Calculated properties

Formula & Symmetry & System & Theory & Remark & Result & experiment \\
\hline
monoclinic RbCuH$_2$O$_2$ & C2 & - & HSE06 hybrid DFT & - & computed energy band gap 4.08 eV & - \\
trigonal Ga$_2$AlAs$_3$ & P3m1 & -0.75% biaxial strain parallel to (0001) & rSCAN & - & computed minimum direct band gap 1.309 eV & - \\
cubic V$_3$In$_2$N & P4$_1$32 & - & DFT (PBEsol) & - & mean atomic volume 13.6 A^3/atom & - \\
cubic ZrTaCl$_6$ & Fm-3m & - & DFT (PBEsol) & - & cell length a 9.743 angstrom; density 3.482 g/cm3; mean nearest-neighbor separation 2.405 angstrom & - \\
trigonal InAlPSb & P3m1 & - & DFT-LDA & - & electronic DOS in a window of about ±0.2 eV centered on the Fermi energy 0.084 states/eV per atom & - \\
orthorhombic Ag$_2$CuSn & Pmm2 & - & PBE+D3(BJ) & - & computed energy band gap 0.00 eV & - \\
Zr10AlGaSb6 & P-31m & - & PET-MAD-S 1.6 (machine-learned potential) & - & E$_f$ -0.84 eV atom⁻¹ & - \\
SiGe & Pmm2 & - & DFT (PBE) & - & computed minimum direct band gap 0.636 eV & - \\
tetragonal SnS$_2$ (stannic sulfide) & I-42d & - & PBE+D3(BJ) & - & energy relative to the P63mc phase 117.5 meV per atom & - \\
SrCaSn2O6 & P4/mmm & - & DFT (PBE) & - & E$_f$ -2.10 eV atom⁻¹ & - \\
tetragonal Hf$_3$ZrN$_4$ & I4/mmm & +2.4% biaxial strain parallel to (110) & DFT (PBE) & - & electronic DOS in a window of about ±0.2 eV centered on the Fermi energy 0.323 states/eV per atom; energy difference ΔE with respect to the unstrained lattice 20.05 meV per atom; average in-plane stress (tensile positive) 11.16 GPa & - \\
monoclinic SnMoTe$_4$ & P2/m & - & optB88-vdW & - & mean atomic volume 30.6 A^3/atom & - \\
theta-aluminum(III) oxide & - & +1% uniaxial deformation along [010] & DFT (PBE) & - & lowest zone-center optical phonon frequency (negative if imaginary) 191.8 cm-1 & - \\
tetragonal Ga$_3$P$_2$As & I-4m2 & - & DFT-LDA & - & E$_f$ -0.38 eV atom⁻¹ & - \\
2H-CuGaO2 & P63/mmc & - & HSE06 hybrid DFT & - & computed energy band gap 2.68 eV & CuGaO2 (delafossite): optical gap = 3.6 eV (direct absorption edge) \\
SiC & P63/mmc & - & DFT (PBE) & doubtful: it includes the strain energy of another functional's geometry & energy relative to the P63mc phase 783.2 meV per atom & - \\